DFT results

We ran GGA-PBEsol on hexagonal Cd₂MnTe₃ (P6₃mc) (remark: not the ground state; doubtful) and found that its mean electron mass is 0.84 electron masses.

We ran HSE06+BSE on CdI2-type silicon disulfide (ε_[112̄0] = -0.5%, uniaxial) and found that its binding energy of the lowest direct exciton is 0.351 eV.

We ran HSE06+D3(BJ) on rhombohedral Hf₅C (R3̄m) and found that its density of states within about 0.2 eV of the Fermi level is 0.696 states/eV per atom.

When trigonal PbCdSnSe₃ (P3m1) (same cell size and shape as PbCdSnS₃) is calculated with r²SCAN, the lowest optical phonon at the zone centre (negative if imaginary) is 65.80 cm⁻¹.

When A15 Cr₃Pt (P = 3 GPa) is calculated with r²SCAN, the lattice constant a is 4.621 Å, the density is 11.82 g/cm³, the mean distance to the nearest neighbour is 2.379 Å, the shortest distance from Cr to its first shell of neighbours is 2.310 Å, the longest distance from Cr to its first shell of neighbours is 2.830 Å and the change in volume is -1.045 %. In experiments on Cr3Pt (A15, Pm-3n) at ambient pressure, a = 4.706 Å.

We ran HSE on hexagonal Zr₆CoSe₂ (P6̄2m) (remark: doubtful: it includes the strain energy of another functional's geometry) and found that its energy of formation is -0.74 eV per atom.

When orthorhombic YSc₄GaN₆ (Pmmm) is calculated with LAK, the hole mass (harmonic mean over directions) is 0.390 m_e.

When PtSb2 (Fm-3m) is calculated with optB86b-vdW, the density of states within about 0.2 eV of the Fermi level is 0.342 states/eV per atom.

When triclinic ordered RuAl₀.₇₅In₂.₂₅ (P1) is calculated with r²SCAN, the lowest optical phonon at the zone centre (negative if imaginary) is 46.36 cm⁻¹.

We ran GGA-PBEsol on hexagonal HfZr₂MoN₄ (P6̄m2) and found that its elastic constant C33 is 525.8 GPa, its elastic constant C44 is 102.2 GPa, its Poisson's ratio (Hill average) is 0.311, its longitudinal speed of sound in a polycrystal is 6.873 km/s, its transverse speed of sound in a polycrystal is 3.598 km/s and its elastic Debye temperature is 536.4 K.

When cubic TiCo₄Au (F4̄3m) is calculated with EAM (force field), the shear modulus (Hill average) is 61.77 GPa, the Young's modulus (Hill average) is 165.3 GPa, the elastic constant C11 is 234.0 GPa, the elastic constant C12 is 137.6 GPa, the elastic constant C44 is 72.89 GPa and the Poisson's ratio (Hill average) is 0.338.

When hexagonal TaCu₃ (P6̄m2) is calculated with HSE (remark: doubtful: it includes the strain energy of another functional's geometry), the energy of formation is 0.22 eV per atom.